According to HISS, V_Si near the polar-face nitrided SiO2–4H-SiC interface (3.8 Å into the 4H-SiC from interface 2, the C face, (000-1), of 4H-SiC against nitrided SiO2, at a site bonded to 4 C) (remark: one site in one model; the same calculation in HSE06 missed its lab check) has an ε(-1/-2) − E_VBM, 4H-SiC of 2.83 eV and an ε(-2/-3) − E_VBM, 4H-SiC of 3.28 eV.